First-principles data

Task: estimate the HSE06 result for a Cr atom occupying a Si lattice site in zinc-blende carborundum (defect charge of +2) (remark: from a small supercell, whose images affect the defect strongly).
Answer: distance between Cr and its 4 nearest C neighbours 1.84 Å and Cr–C bond-stretching force constant (4 nearest C neighbours) 13.3 eV/Å²